Formula & Symmetry & Theory & Nearest-neighbour bond length d(P–O) [angstrom] & Nearest-neighbour bond length d(Ta–O) [angstrom] & Nearest-neighbour bond length d(Ba–O) [angstrom] \\
\hline
BaO8P2Ta & C2/m, #12 & r2SCAN & 1.51 & 1.95 & 2.79 \\